Simulation summary

## monoclinic ordered Hf₀.₅ZrTi₀.₅CN in C2/m
HSE06 results
remark: doubtful: it includes the strain energy of another functional's geometry
alloy formation enthalpy from the R3̄m parent compounds HfTi₃C₂N₂ and HfZr₃C₂N₂: 42.70 meV/atom